First-principles data

cubic Ca$_{2}$PtPd(1 1 0) in Fm$\bar{3}$m, #225, slab thickness = 9.7 Å by HSE (remark: doubtful) → N(E) within ~0.2 eV of E$_{F}$ 0.313 states/eV per atom
Hf2S3 in C2/m, (010) surface, 10.6 Å film by GGA-PBEsol → N(E) within ~0.2 eV of E$_{F}$ 0.417 states/eV per atom
BaAg, (010)-oriented film, thickness ~10 Å, Cu replacing the outermost Ag atoms by optB88-vdW → N(E) within ~0.2 eV of E$_{F}$ 0.662 states/eV per atom
orthorhombic Hf$_{5}$Ru$_{6}$Sn(0 0 1) in Immm, #71, slab thickness = 20.4 Å by r2SCAN+SOC → N(E) within ~0.2 eV of E$_{F}$ 0.342 states/eV per atom
tetragonal NbPd$_{4}$ in I4/m, #87 by GGA-PBEsol → N(E) within ~0.2 eV of E$_{F}$ 0.782 states/eV per atom, isotropic shear modulus μ (Hill approximation) 79.52 GPa, Young's modulus E in the Hill approximation 212.7 GPa, second-order elastic constant C$_{11}$ 304.7 GPa, second-order elastic constant C$_{12}$ 158.1 GPa, second-order elastic constant C$_{13}$ 187.6 GPa
monoclinic Fe$_{2}$Zr$_{3}$Si$_{4}$(0 1 0) in C2/m, #12, slab thickness = 3.9 Å by HSE → N(E) within ~0.2 eV of E$_{F}$ 0.405 states/eV per atom
Sc$_{2}$AlN$_{3}$, (100)-oriented film, parent-cubic {211} orientation, thickness of about 11 Å, with replacement of the outermost scandium by indium by GGA-PBEsol → N(E) within ~0.2 eV of E$_{F}$ 0.442 states/eV per atom
orthorhombic HfNb$_{2}$Ge in Cmcm, #63 by r2SCAN-L → N(E) within ~0.2 eV of E$_{F}$ 0.609 states/eV per atom
Ta2AuAl, (110) film, about 8 Å thick, with Sn for the outermost Al by WC → N(E) within ~0.2 eV of E$_{F}$ 0.582 states/eV per atom
rhombohedral Ti$_{2}$Pd$_{2}$Sn(0001) in R$\bar{3}$m, #166, slab thickness = 9.5 Å by vdW-DF → N(E) within ~0.2 eV of E$_{F}$ 0.794 states/eV per atom, DOS spin polarization near E$_{F}$ 14.97 %, maximum spin magnetic moment on a single atom 0.472 Bohr magnetons
orthorhombic BaPd$_{2}$Al$_{5}$(1 0 0) in Immm, #71, slab thickness = 10.4 Å by r2SCAN+rVV10 → N(E) within ~0.2 eV of E$_{F}$ 0.542 states/eV per atom
Ir4Cu in I4/m, (101) surface, 12.8 Å film by vdW-DF-cx → N(E) within ~0.2 eV of E$_{F}$ 0.946 states/eV per atom
cubic MnPtCuAl(1 1 0) in F$\bar{4}$3m, #216, slab thickness = 6.4 Å by vdW-DF-cx → N(E) within ~0.2 eV of E$_{F}$ 0.455 states/eV per atom, DOS spin polarization near E$_{F}$ -9.54 %, maximum spin magnetic moment on a single atom 3.942 Bohr magnetons
Ta5Ru3 in P4/mmm, (110) surface, 6.7 Å film by HSE → N(E) within ~0.2 eV of E$_{F}$ 0.588 states/eV per atom
Sr2NiH5 in I4mm by r2SCAN+rVV10 → N(E) within ~0.2 eV of E$_{F}$ 0.239 states/eV per atom
tetragonal AuCu$_{2}$Zn(1 0 0) in I4/mmm, #139, slab thickness = 7.5 Å by r²SCAN (remark: doubtful: the k-mesh, or the interpolation on it, may be too coarse) → N(E) within ~0.2 eV of E$_{F}$ 0.303 states/eV per atom
Ti$_{3}$Co$_{2}$Cu, (110)-oriented film, thickness ~8 Å, Ir replacing the outermost Co atoms by HSE → N(E) within ~0.2 eV of E$_{F}$ 0.526 states/eV per atom, DOS spin polarization near E$_{F}$ 20.77 %, maximum spin magnetic moment on a single atom 1.733 Bohr magnetons
SrLa$_{4}$Ag$_{5}$, (110)-oriented film, thickness ~8 Å, Au replacing the outermost Ag atoms by r²SCAN → N(E) within ~0.2 eV of E$_{F}$ 0.890 states/eV per atom
orthorhombic TiTaNi$_{2}$Si$_{2}$(0 1 0) in Amm2, #38, slab thickness = 3.9 Å by GGA-PBEsol → N(E) within ~0.2 eV of E$_{F}$ 1.116 states/eV per atom
tetragonal LaPt$_{2}$Zn$_{4}$(1 0 0) in P4$_{2}$/mnm, #136, slab thickness = 11.3 Å by r²SCAN (remark: doubtful) → N(E) within ~0.2 eV of E$_{F}$ 0.555 states/eV per atom
monoclinic Ta$_{10}$W(0 0 1) in C2/m, #12, slab thickness = 12.3 Å by HSE → N(E) within ~0.2 eV of E$_{F}$ 0.916 states/eV per atom
CV$_{2}$, (110)-oriented film, thickness ~7 Å, Mo replacing the outermost V atoms by LDA → N(E) within ~0.2 eV of E$_{F}$ 0.986 states/eV per atom
TaNbMoP3 in Cm, (010) surface, 6.5 Å film by AM05 → N(E) within ~0.2 eV of E$_{F}$ 0.746 states/eV per atom
corundum-type Ti2O3 in R-3c by r²SCAN → N(E) within ~0.2 eV of E$_{F}$ 0.440 states/eV per atom